HISS run on an O dangling bond (backed by one Si) near the interface of amorphous SiO2 on monolayer MoS2, 0.5 Å into the amorphous SiO2 from interface 1, Fermi level at the VBM of monolayer MoS2, against H2 molecules (remark: one site in one model; not checked against measurements) finished: ΔE_f (q = -1) from the H-terminated site = 3.87 eV
HISS run on Hf2=O• dangling bond near the a-HfO2/1L WS2 interface, 1.2 Å into the amorphous HfO2 from interface 1, Fermi level at the VBM of monolayer WS2, against H2 molecules (remark: one site in one model; not checked against measurements) finished: ΔE_f (q = +1) from the H-terminated site = 2.91 eV, ΔE_f (q = 0) from the H-terminated site = 3.05 eV, ΔE_f (q = -1) from the H-terminated site = 2.78 eV
HSE06+D3(BJ) run on O dangling bond backed by one Al near the amorphous Al2O3/monolayer WSe2 interface, 1.0 Å into the amorphous Al2O3 from interface 2, Fermi level at the VBM of monolayer WSe2, against H2 molecules (remark: one site in one model; not checked against measurements) finished: ΔE_f (q = 0) from the H-terminated site = 3.03 eV
r2SCAN run on a Si dangling bond (backed by three Si) near the interface of SiO2 on Si(001), 0.8 Å into the Si from interface 2, Fermi level at the VBM of Si, against H2 molecules (remark: one site in one model; not checked against measurements) finished: ΔE_f (q = +1) from the H-terminated site = 1.44 eV, ΔE_f (q = 0) from the H-terminated site = 1.09 eV, ΔE_f (q = -1) from the H-terminated site = 1.66 eV